Simulation summary

With PBEsol, we obtain for SnSi3C4 (space group P3m1) a calculated smallest direct gap of 2.525 eV.
Calculations on Mo1 Nb1 Ni6 (space group No. 187) (2.5 GPa) with PBEsol yield a density of states within about 0.2 eV of the Fermi level of 0.685 states/eV per atom.
Calculations on Hf1 O4 Sn1 (space group No. 13) with PBE (remark: doubtful: it includes the strain energy of another functional's geometry) yield a formation energy of -2.53 eV per atom.
Calculations on Cr6InP4 (space group P-6m2) with PBE yield a magnetic moment of 0.17 μB per atom.
Calculations on As1 Mg1 Na1 (space group No. 129) with HSE06 yield a calculated band gap of 1.81 eV.
With MACE-MPA-0 (machine-learned potential), we obtain for Mn (space group No. 229) (remark: not the ground state) a shear modulus (Hill average) of 77.23 GPa, a Young's modulus (Hill average) of 189.3 GPa, an elastic constant C11 of 161.3 GPa, an elastic constant C12 of 91.65 GPa, an elastic constant C44 of 130.5 GPa and a Poisson's ratio (Hill average) of 0.225. When Mn (cubic) is measured, the Poisson's ratio is 0.24. When Mn (α, complex cubic, I-43m) is measured, the shear modulus is 77.6 GPa and the Young's modulus is 200 GPa.
Calculations on Ga1 N6 Sc5 (space group No. 187) with PBEsol (remark: without LO-TO splitting) yield a highest zone-center phonon of 684 cm⁻¹.
With PBEsol, we obtain for C1 In2 N1 Ti4 (space group No. 164) a volume of 14.4 Å³ per atom.